Computed values

r2SCAN+rVV10 predicts that polar orthorhombic (Pca21) ZrO2 ((011) film at -3% biaxial strain) has a mean anion polar displacement (fluorite reference) of 0.304 Å.
r2SCAN+rVV10 gives beryllium-doped ZrO2 in the polar Pca2_1 phase, Be on 3.12% of cation sites with compensating V_O on 1.56% of O sites ((111)-oriented film at +2% biaxial strain, single Zr31BeO63 special quasirandom structure) a mean anion polar displacement (fluorite reference) of 0.222 Å.